First-principles data

O-site F dopant in a-InGaZnO₄ (3 K/ps quench), original local environment of the O site: 1 Ga at 1.88 Å, 2 Zn at 2.02 and 2.10 Å, 1 In at 2.29 Å / DD-PBE0 (remark: a learned potential made the glass; not checked against measurements; one site in one model) / energy change on filling the oxygen vacancy from ½F₂ (charge 0 before and +1 after, Fermi level at the conduction band edge, negative if favourable): -4.41 eV / energy change on filling the oxygen vacancy from ½F₂ (charge +2 before and +1 after, Fermi level at the conduction band edge, negative if favourable): -4.79 eV
Ru(0001), with a quarter layer of O in hcp hollows (2×2), C atom (in C6H5S; bonded to H and 2 C, and to Ru of the surface; C-C 1.44 to 1.45 Å, C-surface Ru 2.20 Å; one of 3 alike) of reacted PhSH (split into C6H5S (on O and Ru) and H (on Ru)), coverage 0.99 per nm² / r2SCAN ΔSCF on r2SCAN+rVV10 geometries (remark: its lab check passed, but had no case like this; other products may be lower) / BE(C 1s) relative to the Fermi edge with single-line experimental calibration: 283.87 eV
Br-substituted β-Ga₂O₃(010) (rearranged, initially clean, 5.1 O replaced per nm², 2 Br per replaced O), removal of one surface atom as GaBr3(g), cell area 1.37 nm² / RPBE//r2SCAN+rVV10 (remark: not checked against measurements; a rebuilt layer, which a real surface needn't reach; an upper bound) / removal energy at the easiest site found, with any ligands taken from the surface: -0.54 eV
amorphous indium-zinc oxide (5:1 In:Zn), O atom (bonded to 3 In and 1 Zn; to 4 In and 1 Zn without the defect; 3.32 Å from the defect) at an O vacancy (charge 0; the missing O was bonded to 4 In; nearest metals In at 1.8 Å, In at 2.0 Å, In at 2.8 Å, In at 2.8 Å and In at 3.7 Å) / DFT-r2SCAN (remark: not checked against measurements; a learned potential made the glass; the structure isn't a minimum in HSE06; it may ionize in a larger cell; includes a lasting rearrangement of the glass; with the core hole its sign may differ) / initial-state O 1s core-level binding energy shift relative to the O average in the defect-free film: -0.44 eV / initial-state ΔBE(O 1s) vs. the same atom without the defect: -0.27 eV
RuAl(110) (clean surface), C atom (bonded to 3 H and Ga, and to Ru of the surface; one of 2 alike) of intact adsorbed GaMe3, at a coverage of 1.00/nm² / PBEsol ΔSCF on r2SCAN+rVV10 geometries (remark: not checked against measurements; at best metastable, as a reacted form is lower) / E_B(C 1s) + Φ(adsorbate-free surface) − E_B(C 1s, C bonded to 3 H and Ga in gas-phase GaMe3): -1.42 eV
amorphous SiO2 with 4.1 OH per nm², reaction O-H* + InMe3 → O-InMe2* + CH4 (InMe3 = trimethylindium), 1.45 nm² cell / rev-vdW-DF2//r2SCAN+rVV10 (remark: r2SCAN+rVV10 missed its lab check on barriers; one patch of a glass that a learned potential made; the slab has a lower form) / transition-state energy relative to the adsorbed state: 0.13 eV / transition-state energy referenced to the reactants at infinite separation: -0.50 eV
amorphous gallium-zinc oxide (2:1 Ga:Zn), Zn atom (neighbours O at 1.94, 1.98, 2.05, 2.22 and 2.27 Å; nearest metal Ga at 3.12 Å; 3.34 Å from the defect) at an O vacancy holding one H (charge 0; as H on metal; the missing O was bonded to 2 Ga and 1 Zn; nearest metals Ga at 1.6 Å, Ga at 1.8 Å, Zn at 2.1 Å, Ga at 3.2 Å and Ga at 3.3 Å) / HSE06 on r2SCAN geometries (remark: not checked against measurements; a learned potential made the glass; the isotropic part lacks core polarization; this form is never the stable one in HSE06) / isotropic HFCC of ⁶⁷Zn: 11.6 MHz / principal ⁶⁷Zn HFCC (smallest in magnitude): 10.5 MHz / ⁶⁷Zn hyperfine principal value (intermediate in magnitude): 10.9 MHz / principal value of A(⁶⁷Zn) with the largest magnitude: 13.4 MHz
polar o-phase (Pca21) ZrO₂ (001) film with 6 layers of metal ions and vacuum on both sides, polar axis c, 1×2 cell, with 2 × (OH⁻ added on the positive face and H⁺ added on the negative face), doped with 1 Al for Zr and 1 interstitial H per 53 Å² cell, dopants in the outermost cation layer at the polarization's negative face / one-shot HSE06 on r2SCAN+rVV10 orbitals and geometries (remark: not checked against measurements; sensitive to the arrangement of H; the k-mesh can miss a band edge) / ionization energy at the positive polar face: 7.43 eV / ionisation potential at the negatively polarised face: 7.93 eV / EA (positive polar face): 2.22 eV / electron affinity of the negative polar surface: 2.72 eV / calculated E_gap (counting any surface states): 5.21 eV
am-Al₂O₃ with a surface OH concentration of 7.2 per nm², surface Al atom (bonded to 5 O; 2.0 Å below the adsorbate-free surface's top heavy atom) beside reacted Ta(NMe2)5 (turned into C10H31N5Ta (with H from the slab, on O)), at a coverage of 0.45/nm² / PBEsol ΔSCF on r2SCAN+rVV10 geometries (remark: its lab check passed, but had no case like this; one small patch, and a learned potential made the glass; the surface is metastable, as it has a lower form; other products may be lower) / Al 2p3/2 binding energy shift relative to the substrate peak: 0.40 eV
diamond cubic Si [Fd-3m], Er on Si's site, charge -1, Er relaxed off the site, no free-carrier scattering, 1e20 defects/cm³ / r2SCAN + T-matrix and Boltzmann transport (remark: this method missed its lab check on dopants that give free carriers; rough, as an atom is too loosely held to be harmonic) / average defect scattering rate of 1 THz phonons from mass contrast alone: 0.84 ns⁻¹ / average defect scattering rate of 1.5 THz phonons from mass contrast alone: 6.9 ns⁻¹ / average defect scattering rate of 2 THz phonons from mass contrast alone: 57 ns⁻¹ / average defect scattering rate of 3 THz phonons from mass contrast alone: 220 ns⁻¹ / average defect scattering rate of 4 THz phonons from mass contrast alone: 80 ns⁻¹ / average defect scattering rate of 6 THz phonons from mass contrast alone: 71 ns⁻¹
decomposition of adsorbed CH₂C to adsorbed CH₂ and adsorbed atomic carbon on Al-terminated Al₃Ta(110) / RPBE//rev-vdW-DF2 / forward barrier E_a,fwd, referenced to the adsorbed reactant: 1.95 eV
SiO2 on Si0.75Ge0.25(110) strained to Si, mean line of the regular Ge atoms inside the Si0.75Ge0.25 in a stack / PBEsol ΔSCF on HSE06 geometries (remark: one small model of the interface) / Ge 2p binding energy relative to gas-phase GeH₄ (solid referenced to the Si₀.₇₅Ge₀.₂₅ valence band maximum, gas to the vacuum level): -7.56 eV
gaseous AsH2(SiMe3), name: (trimethylsilyl)arsine / ωB97X-D3(BJ) / q_Hirshfeld(As): -0.04 e / Hirshfeld charge per terminal H on the central As atom: -0.02 e / Hirshfeld charge on the trimethylsilyl ligand: 0.07 e
one Nb atom on free-standing pristine monolayer 1H-WSe2 / r2SCAN+rVV10 (remark: not checked against measurements; assumes that the spin changes freely; a lower state that displaces an atom of the sheet isn't counted) / permeation barrier across the sheet, referenced to the lowest-energy site: 1.30 eV
monoclinic zirconia, carbon-for-oxygen substitution, charge +3, spin 1/2, on the O site with 3 Zr at a mean 2.09 Å, about C1 symmetry, nucleus: Zr with 6 O at 2.03 to 2.32 Å and 1 C at 2.48 Å, 2.48 Å from the atom with the most spin / r2SCAN on HSE06 geometries / e²qQ/h (⁹¹Zr): -33.2 MHz / net spin within the atom's Voronoi cell: 0.061 electrons
niobium trialuminide (213) [I4/mmm], outer planes as cut: Nb/Al/Al/Al at depths of 0.0/0.4/0.7/1.1 Å, axes: 3.8 × 3.8 × 8.6 Å / optB88-vdW//rev-vdW-DF2 (remark: not checked against measurements) / work function Φ: 4.02 eV
gaseous dichlorobis(cyclopentadienyl)zirconium (ZrCp2Cl2), Cl atom (bonded to Zr; one of 2 alike), isolated molecule / r2SCAN on r2SCAN+rVV10 geometries / Bader effective charge of chlorine in the ground state: -0.66 e / final-state Bader charge of Cl, including the core-hole charge: 0.05 e
clean Ir(111) surface, Mo atom (bonded to 6 C, and to 2 Ir of the surface) of intact adsorbed Mo(CO)6, at a coverage of 0.98/nm² / PBEsol ΔSCF on r2SCAN+rVV10 geometries (remark: not checked against measurements; at best metastable, as a reacted form is lower; less sure for a transition metal in a compound) / vacuum-referenced Mo 3d5/2 binding-energy shift from Mo bonded to 6 C in gas-phase molybdenum hexacarbonyl (using the adsorbate-free surface's work function): -1.50 eV
formation of [Ga(C₄H₄O₅)(H₂O)₃]⁺ from [Ga(H₂O)₆]³⁺ and C₄H₄O₅²⁻ in aqueous solution with release of 3 H₂O, ligand, in any protonation state: L-malate / r2SCAN-D4/SMD//B3LYP-D4 with no outer waters (remark: the same calculation in ωB97M-V/SMD missed its lab check; the method's mean absolute error on like measurements is 8.8 log units) / log10 of the association constant at 25 °C: 23.7
ZrAl3 [I4/mmm], (112) surface, outer planes as cut: AlZr/Al2/AlZr/Al2 at depths of 0.0/0.7/1.4/2.1 Å, axes: 4.0 × 4.0 × 17.3 Å / optB88-vdW//rev-vdW-DF2 (remark: not checked against measurements) / E_surf (at mid-range chemical potentials): 1.84 J/m²
amorphous In-Ga-Zn oxide (In:Ga:Zn = 5:1:6), O atom (bonded to 2 In and 2 Zn; 3.15 Å from the defect) at interstitial H (charge -1; as a hydroxyl; nearest metals Zn at 2.1 Å, In at 2.4 Å, Zn at 2.5 Å, Zn at 2.6 Å and Zn at 2.9 Å) / LAK on r2SCAN geometries (remark: such values missed their lab check; a learned potential made the glass; the structure isn't a minimum in HSE06; it may ionize in a larger cell; metals trap two of the electrons, and in HSE06 such forms are almost never as stable as charge +1; includes a lasting rearrangement of the glass) / C_Q (e²qQ/h) of ¹⁷O: -2.45 MHz
SiF adlayer on the Si-terminated NbSi₂ (101̄2) facet, A = 1.53 nm² / RPBE//rev-vdW-DF2 (remark: not checked against measurements; the surface itself rearranges; at best metastable in rev-vdW-DF2; lies above a mixture of thinner and denser layers in rev-vdW-DF2) / adsorbate formation energy, averaged over all adsorbates at 12.4/nm², with respect to HF(g), SiH₄(g) and H₂(g): -0.68 eV
MnP-type NiSi [Pnma], interstitial C, in the lowest form on its migration path / RPBE (remark: a rival form or path lies close; not checked against measurements) / trace of the relaxation volume tensor: 9.5 Å^3
bare NiAl(110), Cl atom (bonded to In) of intact adsorbed InCl3, coverage 1.08 per nm² / PBEsol ΔSCF on r2SCAN+rVV10 geometries (remark: not checked against measurements; a charge-transfer final state, so the main line may lie higher) / Cl 2p3/2 CLS vs. In-bonded Cl in gas-phase InCl₃ (WF of the adsorbate-free surface added): -3.06 eV